Calculated properties

crystal & symmetry & case & theory & remark & surface energy [J/m²] \\
\hline
Bi2CuSbO4(TeO3)2 & P-1 & (111) surface & r2SCAN & - & 0.4 \\
Mg$_{2}$SnI$_{6}$ (11$\bar{2}$0) & R3m & - & r2SCAN+rVV10 & - & 0.3 \\
Mn$_{2}$Pt$_{2}$SbSe (110) & P$\bar{4}$m2 & - & r2SCAN & - & 0.7 \\
Zr5Si2C2N6 & R-3m & (10-14) surface & r2SCAN & - & 2.0 \\
CdGa$_{2}$SnN$_{4}$ (121) & I$\bar{4}$ & - & r2SCAN & - & 1.8 \\
Mo2Tc2C3 & P63/mmc & (10-10) surface & PBEsol & - & 3.4 \\
body-centered cubic barium (110) & - & - & r2SCAN & - & 0.3 \\
Ta$_{4}$FeSi (101) & P4/mcc & - & r2SCAN & - & 2.8 \\
Li$_{16}$Ca$_{8}$Si$_{7}$O$_{28}$(O$_{2}$)$_{2}$ (100) & I$\bar{4}$2m & - & r2SCAN & - & 2.4 \\
BaSrScGaSnO$_{3}$ (001) & P4/nmm & - & r2SCAN & - & 0.6 \\
RuBi$_{3}$Ag$_{20}$F$_{32}$ & I$\bar{4}$ & (101) facet & r2SCAN & may be polar & 0.4 \\
dizirconium silicide (112) & I4/mcm & - & r2SCAN+rVV10 & - & 2.4 \\
Sr2Sc5O9 & C2/m & (111) surface & r2SCAN & - & 1.2 \\
Ti$_{2}$Sb$_{3}$S$_{4}$ (001) & P$\bar{1}$ & - & r2SCAN+D3 & - & 0.2 \\
Sr5Y2O8 & Cmcm & (130) surface & r2SCAN+rVV10 & - & 0.9 \\
L12 Ni3Ge & Pm-3m & (211) surface & r2SCAN & - & 2.1 \\
LiMnPd14S16 & Cm & (10-1) surface & r2SCAN & may be polar & 0.9 \\
Ti$_{15}$Sn$_{4}$WO$_{40}$ (100) & P1 & - & r2SCAN & - & 1.0 \\
Zr2MoCN & P4/nmm & (111) surface & r2SCAN & - & 2.2 \\
trirutile zinc antimonate (101) & - & - & r2SCAN & - & 1.4 \\
AuSc31Se32S16 & C2/m & (100) surface & r2SCAN & - & 1.2 \\
Pt$_{6}$Cu$_{5}$As (001) & Immm & - & r2SCAN & - & 1.7 \\
Ta2Al2GeSi & Amm2 & (110) surface & r2SCAN & - & 1.6 \\
NiCu11Ge3Sb & P21/m & (010) surface, no spin & r2SCAN & - & 1.0 \\
LiZn3InS5 & C2 & (30-1) surface & r2SCAN+rVV10 & - & 0.7 \\
TaWFeCoGeSi (02$\bar{1}$) & P1 & spin-restricted & r2SCAN & may be polar & 3.0 \\
calcium strontium orthosilicate (001) & Pnma & - & r2SCAN & - & 0.9 \\
strontium arsenate (01$\bar{1}$8) & R$\bar{3}$m & - & r2SCAN & - & 0.8 \\
ScSb2 & P4/nmm & (001) surface & r2SCAN+rVV10 & - & 0.2 \\
LuHgHf$_{2}$N$_{2}$ (20$\bar{2}$1) & P6$_{3}$/mmc & - & r2SCAN & - & 1.7 \\
Ta$_{3}$Zn$_{2}$N$_{2}$ (0001) & P6$_{3}$/mmc & - & r2SCAN & - & 1.1 \\
CrVO4-type iron vanadate (112) & - & - & r2SCAN & - & 0.6 \\